Calculated properties

compound  symmetry  system  method  remark  result
In<sub>4</sub>N<sub>2</sub>AsSb  Pmm2  neutral As vacancy (VAs), 32-atom cell  r²SCAN+SOC  -  electronic density of states near the Fermi level (within about 0.4 eV) 0.155 states/eV per atom
Sc<sub>12</sub>Te<sub>11</sub>BrS<sub>12</sub>  Imm2  -  r²SCAN  -  electronic density of states near the Fermi level (within about 0.4 eV) 0.288 states/eV per atom
ZrTa2Pt2Se10  P3m1  neutral Ta vacancy (site 2 of 2), 45-atom cell  r²SCAN+D3(BJ)  -  electronic density of states near the Fermi level (within about 0.4 eV) 0.296 states/eV per atom
Si6GeSn5  Cm  -  HSE  -  electronic density of states near the Fermi level (within about 0.4 eV) 0.062 states/eV per atom
PdAu<sub>2</sub>In  P4/mmm  neutral Pd vacancy (VPd), 32-atom cell  r²SCAN+SOC  -  electronic density of states near the Fermi level (within about 0.4 eV) 0.371 states/eV per atom
SrFeCr<sub>2</sub>O<sub>8</sub>  P-3  substitutional N on the O site (NO) (1-fold site), 1 in 24  r²SCAN  -  electronic density of states near the Fermi level (within about 0.4 eV) 0.184 states/eV per atom; spin polarization around the Fermi energy -98.46 %; net spin magnetic moment per cell 13 μB; largest local magnetic moment (spin contribution) 3.777 μB
In<sub>3</sub>BiTe<sub>4</sub>  Pmmn  substitutional Pb on the In site (PbIn) (site 2 of 2), 1 in 12  HSE  -  electronic density of states near the Fermi level (within about 0.4 eV) 0.391 states/eV per atom
Ti<sub>3</sub>In  Pm-3m  neutral Ti vacancy (VTi), 32-atom cell  GGA-PBEsol  -  electronic density of states near the Fermi level (within about 0.4 eV) 1.315 states/eV per atom
Ta<sub>3</sub>CrAl<sub>2</sub>C<sub>2</sub>  P3m1  neutral Ta vacancy (VTa) (site 2 of 3), 32-atom cell  HSE  -  electronic density of states near the Fermi level (within about 0.4 eV) 0.282 states/eV per atom
Y<sub>6</sub>In<sub>2</sub>NO  Fm-3m  -  HSE  -  electronic density of states near the Fermi level (within about 0.4 eV) 0.423 states/eV per atom
WTi<sub>2</sub>Si<sub>2</sub>C<sub>5</sub>  R3m  substitutional B on the C site (BC) (site 3 of 5), 1 in 20  GGA-PBEsol  -  electronic density of states near the Fermi level (within about 0.4 eV) 0.261 states/eV per atom
Ca<sub>2</sub>PtAu  P4/mmm  -  HSE12s  -  electronic density of states near the Fermi level (within about 0.4 eV) 0.363 states/eV per atom
V<sub>6</sub>GaN  R-3  -  GGA-PBEsol  -  electronic density of states near the Fermi level (within about 0.4 eV) 0.978 states/eV per atom
Ti<sub>4</sub>CoBi<sub>2</sub>  C2/c  neutral Ti vacancy (VTi), 28-atom cell  GGA-PBEsol  doubtful: it relaxed to a cell whose proportions differ from the given one's by over 8%  electronic density of states near the Fermi level (within about 0.4 eV) 1.012 states/eV per atom
Nb<sub>9</sub>BiS<sub>17</sub>  R3m  -  GFN1-xTB (tight binding)  doubtful: it relaxed to a cell whose proportions differ from the given one's by over 8%  electronic density of states near the Fermi level (within about 0.4 eV) 0.926 states/eV per atom
Ta<sub>4</sub>CuGa  I422  substitutional Co on the Cu site (CoCu), 1 in 4  r²SCAN  -  electronic density of states near the Fermi level (within about 0.4 eV) 0.707 states/eV per atom